## gas-phase reaction Ti(OMe)4(NH2Me) → Ti(OMe)4 + MeNH2
ωB97M(2)//PBE0-D3(BJ) results
remark: not checked against measurements
enthalpy of bond dissociation at 298 K: 59.2 kJ mol⁻¹

## amorphous 2:1:1 indium-gallium-zinc oxide, O atom (neighbours Ga at 1.82 Å (which has 4 O), In at 2.08 Å (5 O), In at 2.23 Å (6 O); 3.39 Å from the defect) at an O vacancy (charge 0; the missing O was bonded to 3 In and 1 Zn; nearest metals Zn at 1.7 Å, In at 1.8 Å, In at 2.2 Å, In at 2.6 Å and Zn at 3.5 Å)
HSE06 on r2SCAN geometries results
remark: such values missed their lab check; a learned potential made the glass
C_Q (e²qQ/h) of ¹⁷O: 4.30 MHz
quadrupolar asymmetry parameter ηQ: 0.62

## Ni(iPr-dad) adsorbed on Ni-terminated δ-Ni2Si(100) (axes b < a < c), iPr-dad: 1,4-diisopropyl-1,4-diazabutadiene
optB88-vdW//rev-vdW-DF2 results
remark: the same calculation in rev-vdW-DF2 missed its lab check
energy of formation from Ni(s), CH₄(g), NH₃(g) and H₂(g): 5.50 eV

## amorphous 5:1:6 indium-gallium-zinc oxide, 17 O atoms (those within 4 Å of the defect) at an O vacancy holding two H (charge 0; as two H on metals; the missing O was bonded to 1 In and 3 Zn; nearest metals Zn at 1.9 Å, Zn at 1.9 Å, In at 2.1 Å, Zn at 2.2 Å and In at 3.6 Å)
r²SCAN results
remark: not checked against measurements; a learned potential made the glass
site-averaged initial-state O 1s CLBE shift relative to the same sites without the defect: 0.03 eV

## Cu₂O [Pn3̄m, #224], pair made of hydrogen at an interstitial site and hydrogen at an interstitial site (Hᵢ–Hᵢ), charge 0, atom: O with 1 H at 0.98 Å and 2 Cu at 1.81 to 1.90 Å, 1.0 Å from the defect
PBEsol ΔSCF on r2SCAN geometries results
remark: such values missed their lab check
O 1s core-level binding energy shift from the defect-free crystal: 0.19 eV

## cubic diamond (C), substitutional fluorine impurity (F_C), chemical potentials referenced to the elemental phases
HSE results
remark: not checked against measurements
ΔHf (EF = E_VBM + Eg/2): 7.30 eV
stable charge state q at midgap EF: 0.00 e
E_f(q = +1, EF = E_VBM): 6.12 eV
E_f(q = 0, EF = E_VBM): 7.30 eV
E_f(q = -1, EF = E_VBM): 10.80 eV

## bare Rh(111), surface Rh atom (bonded to 9 Rh, and to 2 C of the adsorbate; 0.2 Å above the adsorbate-free surface's top heavy atom; one of 2 alike) beside reacted dicobalt hexacarbonyl tert-butylacetylene (split into C10H10Co2O4 (on Rh) and 2 × CO (on Rh)), coverage 1.01 per nm²
PBEsol ΔSCF on r2SCAN+rVV10 geometries results
remark: its lab check passed, but had no case like this; other products may be lower
EB(Rh 3d5/2) (EF = 0, calibrated to one experimental line): 306.99 eV
EB(Rh 3d5/2) − EB(substrate Rh 3d5/2): -0.22 eV

## gaseous C6HF5⁺, doublet, cation of: pentafluorobenzene
ωB97X-D3(BJ) results
ZPVE: 1.643 eV

## interstitial In in amorphous Al₂O₃, defect charge +1, ensemble average over cells
DD-PBE0 on r2SCAN geometries results
remark: not checked against measurements; a learned potential made the glass; a lower path may be missing
Em for migration 10 Å away from the lowest-energy site: 4.13 eV

## polar orthorhombic (Pca21) ZrO2 with S on 6.25% of the anion sites, no applied stress or strain, modeled with a Zr₃₂O₆₀S₄ cell
r²SCAN results
remark: not checked against measurements
unit-cell dimension a: 5.338 Å
b lattice parameter: 5.155 Å
unit-cell dimension along the c axis: 5.120 Å

## isolated neutral O–Re diatomic system, lowest state found, head-on (180° c.m. scattering), c.m. energies
scalar-relativistic ωB97M-V results
remark: not checked against measurements
apsis of the collision at 300 eV: 0.678 Å
apsis of the collision at 1000 eV: 0.4801 Å
apsis of the collision at 3000 eV: 0.3264 Å

## hydrogen-terminated silicon (111) with one Si-H bond per top-layer atom, etch step (*Si)3Si• + CF3I(g) → (*Si)3SiI + CF3(g) (the dangling bond taking I from CF3I), simulation cell of 1.15 nm²
HSE06-D3(BJ)//r2SCAN+rVV10 with a ωB97M-V cluster correction results
remark: r2SCAN+rVV10 missed its lab check on barriers; a barrierless path may exist; semilocal DFT tends to lower or remove radicals' barriers
E_act (adsorbed reactants → TS): 0.55 eV
relative TS energy (separated reactants = 0): 0.20 eV
reverse barrier from the adsorbed products: 1.08 eV
overall Ea (max. rise from any state to a later one, incl. desorption): 0.55 eV

## ZnF2(110) with one added ZnF2 unit, reaction Zn* + 2 F* + 2 Sn(acac)2(g) → Zn(acac)2(g) + 2 SnF(acac)(g) at the added Zn atom (originally bonded to 5 F), 1.65 nm² cell
RPBE//r2SCAN+rVV10 results
remark: r2SCAN+rVV10 missed its lab check on which materials etch
overall reaction energy per removed atom: -0.94 eV

## Janus MoSSe (Se-Mo-S from bottom to top) on monolayer MoSe₂ with AbA CaC stacking, atomic planes listed from the bottom, A/B/C for anions, layers strained to share one in-plane unit cell
HSE06 on r2SCAN+rVV10 geometries results
remark: not checked against measurements
E_VBM(Γ) − E_vac (top side): -6.270 eV
layer 1 character of the valence-band maximum (bottom layer = 1): 24 %
layer 2 character of the valence-band maximum (bottom layer = 1): 76 %
conduction band minimum at K relative to the top vacuum level: -4.578 eV
contribution of layer 1 from the bottom to the conduction band minimum: 0.00 %
contribution of layer 2 from the bottom to the conduction band minimum: 100 %

## 4H-SiC, pair made of a chlorine atom occupying a carbon lattice site and a silicon monovacancy (Cl_C–V_Si), 4H polytype, charge 0, spin 1/2, on the hexagonal site of C and the quasi-cubic site of Si, about C1 symmetry, nucleus: Si with 4 C at 1.84 to 1.90 Å, 1.84 Å from the atom with the most spin, the higher in isotropic coupling's size of 2 such
DD-PBE0 on HSE06 geometries results
site spin magnetisation (Voronoi-cell integration): 0.004 electrons

## bare Mo(110), adsorbed product of the step SiH2Cl2 → SiH2Cl* + Cl*, coverage 0.89 per nm²
r2SCAN on r2SCAN+rVV10 geometries results
remark: the product may have lower forms
Φ_(surface+adsorbate): 4.73 eV

## α-Al₂O₃, silicon atom occupying an aluminum lattice site (Si_Al), in the q = -1 charge state
r²SCAN results
⟨q_Bader⟩ over 3 O atoms at 1.7 Å from the defect centre: -1.69 e
⟨q_Bader⟩ over 3 O atoms at 2.6 Å from the defect centre: -1.64 e
⟨q_Bader⟩ over 3 Al atoms at 2.9 Å from the defect centre: 2.51 e
⟨q_Bader⟩ over 2 Al atoms at 3.0 Å from the defect centre: 2.49 e
⟨q_Bader⟩ over 3 O atoms at 3.1 Å from the defect centre: -1.68 e
atoms-in-molecules (AIM) charge of one aluminum atom 3.1 Å from the defect's center: 2.52 e

## decomposition of surface-bound SiH₃CH₃ to surface-bound CH₃ and SiH₃ on silicon-terminated tetragonal MoSi₂(112)
harmonic transition-state theory on rev-vdW-DF2 results
remark: this method missed its lab check on barriers; the surface itself rearranges
base-10 logarithm of the forward reaction rate constant in s⁻¹ at 200 °C: -1.8
base-10 logarithm of the forward reaction rate constant in s⁻¹ at 300 °C: 0.4
base-10 logarithm of the forward reaction rate constant in s⁻¹ at 400 °C: 2.0
log₁₀(k_−1/s⁻¹), reverse step, per site with θ = 1 for each reacting adsorbate, T = 300 °C: -8.5
log10 of the reactive sticking coefficient at 300 °C: -11.8

## gas-phase reaction BMe2(OMe) → BMe2 + OMe
PBE0-D3(BJ) results
R(B-O_LG) in the reactant, LG = leaving group: 1.361 Å
total Wiberg-Mayer bond index to the leaving ligand: 1.20
relaxed bond force constant k_relaxed for the bond that dissociates: 617 N/m
q_Bader(leaving ligand) in the reactant: -0.79 e
vertical electronic dissociation energy (unrelaxed fragments): 577 kJ mol⁻¹

## gaseous Bi(SH)3, name: tris(sulfanyl)bismuth
ωB97X-D3(BJ) results
ZPVE: 0.757 eV
minimum harmonic frequency ω_min: 73 cm-1
highest vibrational frequency in the harmonic approximation: 2758 cm-1

## 2H-WS₂:Ta (P63/mmc, [Ta] = 7.7×10²⁰ cm⁻³, 4.17% of W sites), layered bulk crystal, periodic neutral dopants, pristine r2SCAN+rVV10 cell, no SOC
HSE06 on r2SCAN+rVV10 geometries results
remark: this method missed its lab check
optical effective mass of the undoped host at the same hole concentration in the rigid-band approximation: 0.740 mₑ
unscreened plasma energy of the undoped host in the rigid-band approximation at the same hole concentration: 1.19 eV

## hexagonal La₂O₃, fluorine atom occupying an oxygen lattice site (F_O), charge 0, spin 1/2, on the O site with 6 La at a mean 2.73 Å, about C3v symmetry, nucleus: O with 4 La at 2.32 to 2.38 Å, 2.37 Å from the atom with the most spin, mean of 3 alike
r2SCAN on HSE06 geometries results
remark: this charge is never the stable one; the defect's images may have set the spin's place; in a test radical the isotropic part was over 25% off the all-electron value
isotropic hyperfine parameter a for ¹⁷O: -2.81 MHz
¹⁷O anisotropic hfi parameter (A∥ − a)/2: -3.15 MHz

## isolated neutral Ne–La diatomic system, most stable electronic state found within the spin-unrestricted approach
scalar-relativistic r2SCAN results
S² expectation value at an internuclear distance of 1.1 Å: 1.42
S² expectation value at an internuclear distance of 1.2 Å: 1.37
S² expectation value at an internuclear distance of 1.3 Å: 1.30
S² expectation value at an internuclear distance of 1.4 Å: 1.24
S² expectation value at an internuclear distance of 1.5 Å: 1.22
S² expectation value at an internuclear distance of 1.6 Å: 1.22

## gaseous GeH2(SiH3), name: dihydrido(silyl)germanium
ωB97X-D3(BJ) results
germanium–hydrogen distance (centre to ligand): 1.538 Å
Ge–Si distance: 2.356 Å
angle subtended at Ge by two H atoms: 109 degrees
H–Ge–Si valence angle: 114 degrees